First-principles data

Formula; Symmetry; Case; Functional; Result
LiCrF4; I4_1md; -; DFT (PBE); "ρ_calc 3.42 g cm⁻³; decomposition energy (negative if stable) -1 meV per atom; cohesive energy E_c 4.49 eV per atom"
NiOs2Ir2; I4/mmm; no spin; DFT (r2SCAN); V/N 13.4 Å^3/atom